{"formula": "(101̄1) Mg₂SrAs₂ surface", "sg": "P3̄m1", "case": "13.5 Å thick", "xc": "PBEsol", "conduction band minimum below the vacuum level [eV]": 2.49}
{"formula": "W₃La₂O₁₂", "sg": "C2/c", "xc": "PBEsol", "formation energy from the elements [eV per atom]": -2.69, "measured": "formation enthalpy -4540 kJ/mol, or -2.768 eV/atom"}